Simulation summary

Lithium replacing zinc (Li_Zn) in Sc3ZnAl2 intermetallic (#123) (1 out of 4) was studied in AM05, where its DOS within ~0.4 eV of EF equals 0.633 states/eV per atom.
Gold replacing platinum (Au_Pt) in Pt2NiZn intermetallic (#139) (1 out of 16) was studied in r²SCAN, where its DOS within ~0.4 eV of EF equals 0.548 states/eV per atom, its spin polarization near EF equals -51.91 %, its net μ_spin per cell equals 10.54 μB and its highest spin moment of any atom equals 1.047 μB.